LAK on r2SCAN geometries predicts that an O atom (neighbours Ga at 1.78 Å (which has 3 O), Ga at 1.85 Å (4 O), Zn at 2.10 Å (5 O); 3.04 Å from the defect) at an O vacancy (charge +1; the missing O was bonded to 1 Ga and 3 Zn; nearest metals Ga at 1.8 Å, Zn at 1.9 Å, Zn at 2.1 Å, Zn at 2.6 Å and Ga at 3.1 Å) in amorphous indium gallium zinc oxide with an atomic ratio of In:Ga:Zn = 1:3:6 (remark: not checked against measurements; a learned potential made the glass; this form is never the stable one in HSE06) has an isotropic ¹⁷O hyperfine constant a_iso of -26.4 MHz, a principal ¹⁷O HFCC (smallest in magnitude) of -16.9 MHz, a ¹⁷O hyperfine tensor eigenvalue of second-largest magnitude of -17.1 MHz and a ¹⁷O hyperfine principal value (largest in magnitude) of -45.2 MHz. r2SCAN meta-GGA gives an O atom (neighbours Ga at 1.88 Å (which has 4 O), Ga at 1.94 Å (4 O), Ga at 2.15 Å (5 O); 2.92 Å from the defect) at an O vacancy (charge +1; the missing O was bonded to 3 In and 1 Ga; nearest metals Ga at 1.9 Å, In at 2.3 Å, In at 2.6 Å, In at 2.6 Å and Ga at 3.2 Å) in amorphous indium gallium zinc oxide with an atomic ratio of In:Ga:Zn = 1:4:1 (remark: not checked against measurements; a learned potential made the glass; this form is never the stable one in HSE06) an isotropic ¹⁷O hyperfine constant a_iso of -61.1 MHz, a principal ¹⁷O HFCC (smallest in magnitude) of -51.4 MHz, a ¹⁷O hyperfine tensor eigenvalue of second-largest magnitude of -51.5 MHz and a ¹⁷O hyperfine principal value (largest in magnitude) of -80.5 MHz. LAK on r2SCAN geometries gives an O atom (neighbours Ga at 1.88 Å (which has 3 O), Ga at 1.88 Å (4 O), Zn at 2.09 Å (4 O); 2.52 Å from the defect) at an O vacancy (charge +1; the missing O was bonded to 2 Ga and 2 Zn; nearest metals Ga at 1.8 Å, Zn at 2.0 Å, Zn at 2.3 Å, Ga at 2.4 Å and Ga at 3.6 Å) in InGaZnO4 (amorphous, quench rate = 3 K/ps) (remark: not checked against measurements; a learned potential made the glass; this form is never the stable one in HSE06) an isotropic ¹⁷O hyperfine constant a_iso of -46.4 MHz, a principal ¹⁷O HFCC (smallest in magnitude) of -36.7 MHz, a ¹⁷O hyperfine tensor eigenvalue of second-largest magnitude of -37.0 MHz and a ¹⁷O hyperfine principal value (largest in magnitude) of -65.4 MHz. r2SCAN meta-GGA predicts that an O atom (neighbours Zn at 1.97 Å (which has 4 O), Zn at 1.99 Å (4 O), Zn at 2.00 Å (4 O), Zn at 2.06 Å (4 O); 2.39 Å from the defect) at interstitial H (charge 0; as H on metal; nearest metals Zn at 1.7 Å, Zn at 2.0 Å, Zn at 2.0 Å, Zn at 2.7 Å and Zn at 3.1 Å) in amorphous In-Zn oxide (In:Zn = 1:3) (remark: a learned potential made the glass; the structure isn't a minimum in HSE06; this form is never the stable one in HSE06) has an isotropic ¹⁷O hyperfine constant a_iso of -39.8 MHz, a principal ¹⁷O HFCC (smallest in magnitude) of -25.4 MHz, a ¹⁷O hyperfine tensor eigenvalue of second-largest magnitude of -25.6 MHz and a ¹⁷O hyperfine principal value (largest in magnitude) of -68.4 MHz. LAK on r2SCAN geometries gives an O atom (neighbours Zn at 1.93 Å (which has 3 O), Zn at 1.95 Å (4 O), Zn at 2.00 Å (4 O), Zn at 2.14 Å (5 O); 3.65 Å from the defect) at an O vacancy (charge +1; the missing O was bonded to 5 Zn; nearest metals Zn at 2.2 Å, Zn at 2.2 Å, Zn at 2.3 Å, Zn at 2.4 Å and Zn at 2.7 Å) in non-crystalline Ga-Zn oxide of metal composition Ga:Zn = 1:5 (remark: not checked against measurements; a learned potential made the glass; it may ionize in a larger cell; this form is never the stable one in HSE06) an isotropic ¹⁷O hyperfine constant a_iso of -39.3 MHz, a principal ¹⁷O HFCC (smallest in magnitude) of -31.2 MHz, a ¹⁷O hyperfine tensor eigenvalue of second-largest magnitude of -31.4 MHz and a ¹⁷O hyperfine principal value (largest in magnitude) of -55.2 MHz. r2SCAN meta-GGA predicts that an O atom (neighbours Ga at 1.89 Å (which has 4 O), Zn at 2.01 Å (5 O), Zn at 2.12 Å (5 O), In at 2.27 Å (6 O); 2.49 Å from the defect) at interstitial H (charge 0; as H on metal; nearest metals Zn at 1.7 Å, Zn at 2.3 Å, In at 2.7 Å, Ga at 2.7 Å and Zn at 3.0 Å) in amorphous indium gallium zinc oxide with an atomic ratio of In:Ga:Zn = 1:1:2 (remark: a learned potential made the glass; this form is never the stable one in HSE06) has an isotropic ¹⁷O hyperfine constant a_iso of -29.5 MHz, a principal ¹⁷O HFCC (smallest in magnitude) of -15.7 MHz, a ¹⁷O hyperfine tensor eigenvalue of second-largest magnitude of -15.9 MHz and a ¹⁷O hyperfine principal value (largest in magnitude) of -56.8 MHz. LAK on r2SCAN geometries predicts that an O atom (neighbours Ga at 1.84 Å (which has 4 O), Zn at 1.99 Å (5 O), In at 2.11 Å (5 O); 2.63 Å from the defect) at interstitial H (charge 0; as H on metal; nearest metals Zn at 1.9 Å, Zn at 1.9 Å, In at 2.8 Å, In at 3.0 Å and Ga at 3.2 Å) in amorphous indium gallium zinc oxide with an atomic ratio of In:Ga:Zn = 2:3:1 (remark: a learned potential made the glass; this form is never the stable one in HSE06) has an isotropic ¹⁷O hyperfine constant a_iso of -13.1 MHz, a principal ¹⁷O HFCC (smallest in magnitude) of -1.4 MHz, a ¹⁷O hyperfine tensor eigenvalue of second-largest magnitude of -1.8 MHz and a ¹⁷O hyperfine principal value (largest in magnitude) of -36.3 MHz. r2SCAN meta-GGA gives an O atom (neighbours Ga at 1.86 Å (which has 3 O), Ga at 2.01 Å (5 O), In at 2.14 Å (6 O), Zn at 2.21 Å (5 O); 3.04 Å from the defect) at an O vacancy (charge +1; the missing O was bonded to 1 In, 2 Ga and 1 Zn; nearest metals Ga at 1.8 Å, In at 2.4 Å, Ga at 2.4 Å, Zn at 2.4 Å and Ga at 3.5 Å) in amorphous indium gallium zinc oxide with an atomic ratio of In:Ga:Zn = 1:2:1 (remark: not checked against measurements; a learned potential made the glass; this form is never the stable one in HSE06) an isotropic ¹⁷O hyperfine constant a_iso of -43.3 MHz, a principal ¹⁷O HFCC (smallest in magnitude) of -32.0 MHz, a ¹⁷O hyperfine tensor eigenvalue of second-largest magnitude of -32.2 MHz and a ¹⁷O hyperfine principal value (largest in magnitude) of -65.7 MHz. HSE06 on r2SCAN geometries predicts that an O atom (neighbours Ga at 1.84 Å (which has 4 O), Ga at 1.87 Å (4 O), Ga at 2.22 Å (5 O); 2.76 Å from the defect) at an O vacancy holding one H (charge 0; as H on metal; the missing O was bonded to 3 Ga; nearest metals Ga at 1.8 Å, Ga at 2.0 Å, Ga at 2.1 Å, Ga at 3.2 Å and Ga at 3.4 Å) in amorphous Ga2O3 (a-Ga2O3) (remark: not checked against measurements; a learned potential made the glass; this form is never the stable one in HSE06) has an isotropic ¹⁷O hyperfine constant a_iso of -31.6 MHz, a principal ¹⁷O HFCC (smallest in magnitude) of -25.9 MHz, a ¹⁷O hyperfine tensor eigenvalue of second-largest magnitude of -26.0 MHz and a ¹⁷O hyperfine principal value (largest in magnitude) of -42.8 MHz. r2SCAN meta-GGA gives an O atom (neighbours Ga at 1.85 Å (which has 4 O), Zn at 1.89 Å (4 O), Zn at 1.93 Å (3 O); 3.22 Å from the defect) at an O vacancy holding one H (charge 0; as H on metal; the missing O was bonded to 1 Ga and 3 Zn; nearest metals Ga at 1.8 Å, Zn at 2.1 Å, Zn at 2.2 Å, Zn at 3.0 Å and Ga at 3.3 Å) in non-crystalline Ga-Zn oxide of metal composition Ga:Zn = 1:2 (remark: not checked against measurements; a learned potential made the glass; this form is never the stable one in HSE06) an isotropic ¹⁷O hyperfine constant a_iso of -57.7 MHz, a principal ¹⁷O HFCC (smallest in magnitude) of -48.1 MHz, a ¹⁷O hyperfine tensor eigenvalue of second-largest magnitude of -48.2 MHz and a ¹⁷O hyperfine principal value (largest in magnitude) of -76.9 MHz. HSE06 on r2SCAN geometries gives an O atom (neighbours Ga at 1.91 Å (which has 3 O), Ga at 2.00 Å (5 O), Zn at 2.05 Å (4 O), Zn at 2.17 Å (4 O); 3.16 Å from the defect) at an O vacancy (charge +1; the missing O was bonded to 1 In, 1 Ga and 2 Zn; nearest metals Ga at 1.6 Å, Zn at 1.9 Å, Zn at 2.3 Å, In at 2.7 Å and Ga at 3.5 Å) in amorphous indium gallium zinc oxide with an atomic ratio of In:Ga:Zn = 1:3:2 (remark: not checked against measurements; a learned potential made the glass; this form is never the stable one in HSE06) an isotropic ¹⁷O hyperfine constant a_iso of -42.7 MHz, a principal ¹⁷O HFCC (smallest in magnitude) of -32.3 MHz, a ¹⁷O hyperfine tensor eigenvalue of second-largest magnitude of -32.6 MHz and a ¹⁷O hyperfine principal value (largest in magnitude) of -63.2 MHz. LAK on r2SCAN geometries gives an O atom (neighbours Ga at 1.92 Å (which has 5 O), Zn at 2.01 Å (4 O), In at 2.15 Å (6 O); 2.89 Å from the defect) at an O vacancy (charge +1; the missing O was bonded to 1 In, 1 Ga and 1 Zn; nearest metals In at 1.5 Å, Zn at 2.1 Å, Zn at 2.8 Å, Ga at 3.2 Å and Ga at 3.4 Å) in amorphous indium gallium zinc oxide with an atomic ratio of In:Ga:Zn = 4:2:3 (remark: not checked against measurements; a learned potential made the glass; this form is never the stable one in HSE06) an isotropic ¹⁷O hyperfine constant a_iso of -56.1 MHz, a principal ¹⁷O HFCC (smallest in magnitude) of -46.3 MHz, a ¹⁷O hyperfine tensor eigenvalue of second-largest magnitude of -46.9 MHz and a ¹⁷O hyperfine principal value (largest in magnitude) of -75.2 MHz. r2SCAN meta-GGA gives an O atom (neighbours Zn at 2.02 Å (which has 4 O), Zn at 2.03 Å (4 O), In at 2.08 Å (4 O), In at 2.29 Å (6 O); 5.34 Å from the defect) at an O vacancy (charge +1; the missing O was bonded to 2 In and 2 Zn; nearest metals Zn at 2.1 Å, Zn at 2.2 Å, In at 2.3 Å, In at 2.6 Å and Zn at 3.3 Å) in non-crystalline In-Zn oxide of metal composition In:Zn = 1:2 (remark: not checked against measurements; a learned potential made the glass; it may ionize in a larger cell; this form is never the stable one in HSE06) an isotropic ¹⁷O hyperfine constant a_iso of -38.7 MHz, a principal ¹⁷O HFCC (smallest in magnitude) of -28.8 MHz, a ¹⁷O hyperfine tensor eigenvalue of second-largest magnitude of -29.1 MHz and a ¹⁷O hyperfine principal value (largest in magnitude) of -58.3 MHz. r2SCAN meta-GGA gives an O atom (neighbours Ga at 1.84 Å (which has 3 O), Ga at 1.86 Å (4 O), Zn at 2.03 Å (4 O); 2.85 Å from the defect) at an O vacancy (charge +1; the missing O was bonded to 2 Ga and 2 Zn; nearest metals Ga at 1.8 Å, Ga at 1.9 Å, Zn at 2.5 Å, Zn at 2.7 Å and Zn at 3.3 Å) in amorphous In-Ga-Zn oxide (In:Ga:Zn = 1:1:4) (remark: not checked against measurements; a learned potential made the glass; it may ionize in a larger cell; this form is never the stable one in HSE06) an isotropic ¹⁷O hyperfine constant a_iso of -52.5 MHz, a principal ¹⁷O HFCC (smallest in magnitude) of -44.8 MHz, a ¹⁷O hyperfine tensor eigenvalue of second-largest magnitude of -45.1 MHz and a ¹⁷O hyperfine principal value (largest in magnitude) of -67.8 MHz. HSE06 on r2SCAN geometries gives an O atom (neighbours In at 2.08 Å (which has 5 O), In at 2.13 Å (4 O), In at 2.23 Å (6 O); 3.17 Å from the defect) at an O vacancy (charge +1; the missing O was bonded to 1 In and 2 Ga; nearest metals Ga at 1.7 Å, In at 2.1 Å, Ga at 2.5 Å, In at 3.1 Å and Ga at 3.6 Å) in non-crystalline In-Ga oxide of metal composition In:Ga = 1:2 (remark: not checked against measurements; a learned potential made the glass; this form is never the stable one in HSE06) an isotropic ¹⁷O hyperfine constant a_iso of -21.3 MHz, a principal ¹⁷O HFCC (smallest in magnitude) of -11.9 MHz, a ¹⁷O hyperfine tensor eigenvalue of second-largest magnitude of -12.2 MHz and a ¹⁷O hyperfine principal value (largest in magnitude) of -39.7 MHz. LAK on r2SCAN geometries gives an O atom (neighbours Ga at 1.89 Å (which has 3 O), Ga at 2.03 Å (5 O), In at 2.29 Å (6 O); 2.49 Å from the defect) at an O vacancy (charge +1; the missing O was bonded to 3 Ga; nearest metals Ga at 1.6 Å, Ga at 1.8 Å, Ga at 2.1 Å, Ga at 3.2 Å and Ga at 3.9 Å) in amorphous In-Ga oxide (In:Ga = 1:5) (remark: not checked against measurements; a learned potential made the glass; this form is never the stable one in HSE06) an isotropic ¹⁷O hyperfine constant a_iso of -52.4 MHz, a principal ¹⁷O HFCC (smallest in magnitude) of -37.4 MHz, a ¹⁷O hyperfine tensor eigenvalue of second-largest magnitude of -38.4 MHz and a ¹⁷O hyperfine principal value (largest in magnitude) of -81.5 MHz. r2SCAN meta-GGA gives an O atom (neighbours Ga at 1.94 Å (which has 5 O), In at 2.10 Å (4 O), In at 2.24 Å (6 O), In at 2.27 Å (6 O); 3.38 Å from the defect) at an O vacancy (charge +1; the missing O was bonded to 1 In and 2 Ga; nearest metals Ga at 1.7 Å, In at 1.9 Å, Ga at 2.5 Å, Ga at 3.3 Å and In at 3.4 Å) in non-crystalline In-Ga oxide of metal composition In:Ga = 1:1 (remark: not checked against measurements; a learned potential made the glass; this form is never the stable one in HSE06) an isotropic ¹⁷O hyperfine constant a_iso of -22.2 MHz, a principal ¹⁷O HFCC (smallest in magnitude) of -12.8 MHz, a ¹⁷O hyperfine tensor eigenvalue of second-largest magnitude of -12.9 MHz and a ¹⁷O hyperfine principal value (largest in magnitude) of -40.8 MHz. r2SCAN meta-GGA predicts that an O atom (neighbours Zn at 1.98 Å (which has 4 O), Zn at 1.99 Å (5 O), Zn at 2.04 Å (4 O), In at 2.20 Å (5 O); 2.46 Å from the defect) at interstitial H (charge 0; as H on metal; nearest metals Zn at 1.7 Å, In at 2.5 Å, Zn at 3.1 Å, In at 3.1 Å and In at 3.3 Å) in amorphous indium gallium zinc oxide with an atomic ratio of In:Ga:Zn = 5:1:6 (remark: a learned potential made the glass; the structure isn't a minimum in HSE06; this form is never the stable one in HSE06) has an isotropic ¹⁷O hyperfine constant a_iso of -38.1 MHz, a principal ¹⁷O HFCC (smallest in magnitude) of -17.4 MHz, a ¹⁷O hyperfine tensor eigenvalue of second-largest magnitude of -17.6 MHz and a ¹⁷O hyperfine principal value (largest in magnitude) of -79.2 MHz. LAK on r2SCAN geometries gives an O atom (neighbours Ga at 1.79 Å (which has 3 O), Zn at 1.91 Å (4 O), Zn at 2.07 Å (4 O); 1.72 Å from the defect) at an O vacancy holding one H (charge 0; as H on metal; the missing O was bonded to 2 Ga and 1 Zn; nearest metals Zn at 1.6 Å, Ga at 1.9 Å, Ga at 2.2 Å, Zn at 3.3 Å and Zn at 3.6 Å) in non-crystalline Ga-Zn oxide of metal composition Ga:Zn = 2:1 (remark: not checked against measurements; a learned potential made the glass; this form is never the stable one in HSE06) an isotropic ¹⁷O hyperfine constant a_iso of -34.9 MHz, a principal ¹⁷O HFCC (smallest in magnitude) of -15.9 MHz, a ¹⁷O hyperfine tensor eigenvalue of second-largest magnitude of -16.7 MHz and a ¹⁷O hyperfine principal value (largest in magnitude) of -72.2 MHz. r2SCAN meta-GGA gives an O atom (neighbours Ga at 1.82 Å (which has 4 O), Ga at 1.90 Å (3 O), Ga at 1.95 Å (5 O); 3.29 Å from the defect) at an O vacancy holding one H (charge 0; as H on metal; the missing O was bonded to 2 Ga and 1 Zn; nearest metals Ga at 1.9 Å, Ga at 2.0 Å, Zn at 2.3 Å, Ga at 3.2 Å and Ga at 3.3 Å) in amorphous Ga-Zn oxide (Ga:Zn = 5:1) (remark: not checked against measurements; a learned potential made the glass; it may ionize in a larger cell; this form is never the stable one in HSE06) an isotropic ¹⁷O hyperfine constant a_iso of -55.0 MHz, a principal ¹⁷O HFCC (smallest in magnitude) of -45.8 MHz, a ¹⁷O hyperfine tensor eigenvalue of second-largest magnitude of -46.3 MHz and a ¹⁷O hyperfine principal value (largest in magnitude) of -73.0 MHz. HSE06 on r2SCAN geometries gives an O atom (neighbours Ga at 1.86 Å (which has 4 O), In at 2.13 Å (4 O), In at 2.44 Å (6 O), In at 2.44 Å (6 O); 2.93 Å from the defect) at an O vacancy (charge +1; the missing O was bonded to 3 In and 1 Ga; nearest metals In at 1.9 Å, In at 2.3 Å, In at 2.5 Å, Ga at 2.8 Å and In at 3.8 Å) in amorphous In-Ga-Zn oxide (In:Ga:Zn = 3:2:1) (remark: not checked against measurements; a learned potential made the glass; it may ionize in a larger cell; this form is never the stable one in HSE06) an isotropic ¹⁷O hyperfine constant a_iso of -51.1 MHz, a principal ¹⁷O HFCC (smallest in magnitude) of -39.4 MHz, a ¹⁷O hyperfine tensor eigenvalue of second-largest magnitude of -39.6 MHz and a ¹⁷O hyperfine principal value (largest in magnitude) of -74.4 MHz. HSE06 on r2SCAN geometries predicts that an O atom (neighbours Zn at 1.89 Å (which has 3 O), Zn at 1.91 Å (4 O), Zn at 2.06 Å (4 O), Zn at 2.21 Å (5 O); 5.06 Å from the defect) at an O vacancy (charge +1; the missing O was bonded to 3 In and 1 Zn; nearest metals In at 2.3 Å, In at 2.4 Å, Zn at 2.5 Å, In at 2.8 Å and Ga at 3.0 Å) in amorphous indium gallium zinc oxide with an atomic ratio of In:Ga:Zn = 2:1:3 (remark: not checked against measurements; a learned potential made the glass; this form is never the stable one in HSE06) has an isotropic ¹⁷O hyperfine constant a_iso of -21.5 MHz, a principal ¹⁷O HFCC (smallest in magnitude) of -10.2 MHz, a ¹⁷O hyperfine tensor eigenvalue of second-largest magnitude of -10.4 MHz and a ¹⁷O hyperfine principal value (largest in magnitude) of -43.8 MHz.